DFT results

| compound | symmetry | case | method | computed Eg (direct) [eV] | experiment |
|---|---|---|---|---|---|
| ordered Si0.5Ge0.5 | No. 119 | - | PBE0@PBE | 1.694 | - |
| (100)-oriented rutile tin dioxide surface | No. 136 | 9.5-Å-thick slab | HSE06@PBE | 3.234 | bulk SnO2 (rutile, P42/mnm): band gap = 3.5 eV |